Simulation summary

Cs₂SrMnI₅Br (space group I4mm)
functional: DFT (PBEsol)
remark: doubtful: the cell and its end members may not have kept one structure
Cs₂SrMnBr₆–Cs₂SrMnI₆ mixing energy (Fm3̄m endmembers as reference): 2.121 meV per atom